normal spinel magnesium aluminium oxide, Br(O) center / DFT-HSE06 (remark: a further charge may be stable; this method missed its lab check) / lowest stable charge state 0.00 e
stibnite (antimony(III) sulfide), Mo(Sb) center, 4c Wyckoff site, 5 S neighbors, mean distance 2.70 Å / DD-RSH-CAM (remark: the carriers may be the host's own; a further charge may be stable) / lowest stable charge state -2 e
ordered In0.25Al0.75As (P-43m), W(i) center, ordered alloy / DD-RSH-CAM (remark: a lower state may be missing; this method missed its lab check) / lowest stable charge state 0.00 e
ordered In0.25Al0.75P (P-43m), N(i) center, ordered alloy / DD-RSH-CAM (remark: a lower state may be missing; this method missed its lab check) / lowest stable charge state -1 e
Bi1 Sb1 Te3 (P2/m), Cr(i) center, ordered alloy / r2SCAN+rVV10 with HSE06 band edges (remark: a lower state may be missing; a further charge may be stable; this method missed its lab check) / lowest stable charge state 0.00 e
hexagonal cadmium(II) selenide, Pt(i) center / r2SCAN+rVV10 with HSE06 band edges (remark: a lower state may be missing; a further charge may be stable) / lowest stable charge state 0.00 e
ordered Ga0.5Al0.5Sb (P-4m2), Mo(i) center, ordered alloy / DD-RSH-CAM (remark: a lower state may be missing; this method missed its lab check) / lowest stable charge state 0.00 e